compound	system	functional	remark	initial-state O 1s core-level binding energy shift relative to the O average in the defect-free film [eV]	ΔEB(O 1s, initial state) with respect to the same site in the defect-free cell [eV]
InGaZnO₄ in a low-density amorphous state at 5.53 g/cm³	O atom (bonded to 1 In, 1 Ga and 1 Zn; 1.62 Å from the defect) at interstitial H (charge -1; as a hydroxyl; nearest metals Ga at 2.3 Å, Zn at 2.4 Å, Zn at 2.7 Å, Ga at 2.8 Å and In at 2.9 Å)	r²SCAN	not checked against measurements; a learned potential made the glass; metals trap two of the electrons, and in HSE06 such forms are almost never as stable as charge +1; without the cell's charged background, about 0.2 eV higher per unit of positive charge; with the core hole its sign may differ	0.30	0.40